Simulation summary

- In₂Mo₃N₆ in P6₃/mcm, non-spin-polarized: r2SCAN ρ 7.95 g/cc, cohesive energy (E_coh) 4.86 eV per atom, density of states at the Fermi energy 0.03 per eV per atom
- YbSiBr₆ in P1̄: r2SCAN+rVV10 ρ 4.05 g/cc, energy relative to competing phases 8 meV per atom, cohesive energy (E_coh) 3.39 eV per atom, density of states at the Fermi energy 0.61 per eV per atom
- tetragonal Mg₂TiO₄, non-spin-polarized: r2SCAN ρ 3.55 g/cc, cohesive energy (E_coh) 5.94 eV per atom [expt.: Mg2TiO4 (tetragonal, P4122): density = 3.52 g/cm³]
- LiAl₂NbO₆ in R3: r2SCAN ρ 4.37 g/cc, energy relative to competing phases 72 meV per atom, cohesive energy (E_coh) 6.21 eV per atom
- LiMgSc₅V₂N₈ in P2/m: r2SCAN ρ 4.38 g/cc, energy relative to competing phases 92 meV per atom, cohesive energy (E_coh) 5.84 eV per atom
- ScRhCu2 in P3: r2SCAN ρ 8.10 g/cc, energy relative to competing phases 34 meV per atom, cohesive energy (E_coh) 4.82 eV per atom, density of states at the Fermi energy 0.30 per eV per atom
- ordered In₀.₅Ga₁.₅S₃ in Pc: r2SCAN+rVV10 ρ 3.82 g/cc, energy relative to competing phases 20 meV per atom, cohesive energy (E_coh) 3.81 eV per atom
- Th₂Pt₂Cd in P4/mbm: r2SCAN ρ 13.38 g/cc, energy relative to competing phases -31 meV per atom, cohesive energy (E_coh) 5.97 eV per atom, density of states at the Fermi energy 0.70 per eV per atom